First-principles data

compound; space group; case; method; result; measured
ZrHfCS; P63mc; Br_S, 1 in 8; r2SCAN meta-GGA; "lattice constant a 3.410 Å; lattice constant c 12.20 Å; mean distance from the doped site to its 6 nearest neighbours 2.777 Å; change in volume per atom 1.173 %"; -
GeAs2Te4; R-3m; -; r2SCAN+rVV10; "lattice constant a 4.088 Å; lattice constant c 40.44 Å"; a = 4.083, c = 40.38 Å (trigonal)
Al2In2PAs3; P-4m2; -; HSE06 hybrid DFT; "lattice constant a 4.128 Å; lattice constant c 11.69 Å"; -
TiFe2Al; P4/mmm; Cd substituting for Al, 12.5% Cd; DFT (PBEsol); "lattice constant a 4.054 Å; lattice constant c 2.945 Å; mean distance from the doped site to its 8 nearest neighbours 2.554 Å; change in volume per atom 1.577 %"; -
Y2Pt2Bi; P4/mbm; -; r2SCAN meta-GGA; "lattice constant a 7.955 Å; lattice constant c 3.597 Å"; -
MgLa2Al7; P-4m2; Cd substituting for Al (site 1 of 5), 1 in 28; r2SCAN meta-GGA; "lattice constant a 4.398 Å; lattice constant c 11.34 Å; mean distance from the doped site to its 8 nearest neighbours 2.934 Å; change in volume per atom 0.500 %"; -
Ge3STe2; P1; -; DFT (PBEsol); "lattice constant a 4.046 Å; lattice constant b 6.951 Å; lattice constant c 11.06 Å"; -
Al2Ir3Mn; P4/mmm; Pb_Al, 1 in 8; DFT (PBEsol); "lattice constant a 3.004 Å; lattice constant c 9.234 Å; mean distance from the doped site to its 8 nearest neighbours 2.696 Å; change in volume per atom 3.575 %"; -
Al3TiSc12; P4/mmm; -; r2SCAN meta-GGA; "lattice constant a 4.427 Å; lattice constant c 17.93 Å"; -
LaNiIn; P31m; Mg substituting for In, 1 in 9; r2SCAN meta-GGA; "lattice constant a 7.587 Å; lattice constant c 4.032 Å; mean distance from the doped site to its 12 nearest neighbours 3.169 Å; change in volume per atom -0.048 %"; -
Pd9Co19Fe2; P31m; close pair; r2SCAN meta-GGA; "lattice constant a 4.526 Å; lattice constant c 20.77 Å; shortest distance between the two Fe atoms 2.613 Å"; -
cesium nickel fluoride; R3m; Mn_Ni (site 1 of 2), 1 in 6; r2SCAN meta-GGA; "lattice constant a 6.142 Å; lattice constant c 22.46 Å; mean distance from the doped site to its 6 nearest neighbours 2.104 Å; change in volume per atom 1.292 %"; -
HfIn2MgO6; R3; Si_In (site 1 of 2), 1 in 8; r2SCAN meta-GGA; "lattice constant a 5.355 Å; lattice constant c 14.38 Å; mean distance from the doped site to its 6 nearest neighbours 1.867 Å; change in volume per atom -1.466 %"; -
AlCoIrMg; F-43m; -; DFT (PBEsol); "lattice constant a 5.935 Å; density 9.610 g/cm³; mean distance to the nearest neighbour 2.570 Å; shortest distance between two atoms 2.570 Å"; -
Ga8PAs6Sb; Cm; -; r2SCAN meta-GGA; "lattice constant a 26.41 Å; lattice constant b 4.033 Å; lattice constant c 6.978 Å; β of the conventional cell 95.01 °"; -
HfPt2Se4Te2; P1; -; rev-vdW-DF2; "lattice constant a 3.817 Å; lattice constant b 5.967 Å; lattice constant c 9.748 Å; density 8.693 g/cm³; mean distance to the nearest neighbour 2.596 Å; mean distance from Te to its 3 nearest neighbours 2.754 Å"; -
MgSc2Si2; P4/mbm; Mn substituting for Sc, 1 in 12; r2SCAN meta-GGA; "lattice constant a 6.870 Å; lattice constant c 3.906 Å; mean distance from the doped site to its 6 nearest neighbours 2.789 Å; change in volume per atom -1.085 %"; -
BiAgBa; P63/mmc; Sb_Bi, 1 in 8; r2SCAN meta-GGA; "lattice constant a 4.967 Å; lattice constant c 9.337 Å; mean distance from the doped site to its 3 nearest neighbours 2.798 Å; change in volume per atom -0.610 %"; -
Ta6Mg3O11; P-3m1; P_O (next to 4 Ta), 1 in 22; r2SCAN meta-GGA; "lattice constant a 6.125 Å; lattice constant c 7.522 Å; mean distance from the doped site to its 4 nearest neighbours 2.316 Å; change in volume per atom 2.738 %"; -
Hf4N5; I4/m; -; r2SCAN meta-GGA; "lattice constant a 7.158 Å; lattice constant c 4.409 Å"; -
B19 PdTi; -; Hf_Ti, 1 in 16; r2SCAN meta-GGA; "lattice constant a 4.579 Å; lattice constant b 2.786 Å; lattice constant c 4.889 Å; mean distance from the doped site to its 12 nearest neighbours 2.865 Å; change in volume per atom 1.048 %"; -
InScY6N8; P2/m; P_N (site 3 of 4), 1 in 16; r2SCAN meta-GGA; "lattice constant a 6.018 Å; lattice constant b 3.454 Å; lattice constant c 11.34 Å; mean distance from the doped site to its 6 nearest neighbours 2.568 Å; change in volume per atom 3.778 %"; -
CoLi2GeS4; Pc; Fe_Co, 1 in 4; r2SCAN meta-GGA; "lattice constant a 6.226 Å; lattice constant b 6.539 Å; lattice constant c 9.988 Å; mean distance from the doped site to its 4 nearest neighbours 2.317 Å; change in volume per atom 0.406 %"; -
L12 Pt3Sn; Pm-3m; Si substituting for Sn, 1 in 8; r2SCAN meta-GGA; "lattice constant a 4.008 Å; mean distance from the doped site to its 12 nearest neighbours 2.778 Å; change in volume per atom -1.252 %"; -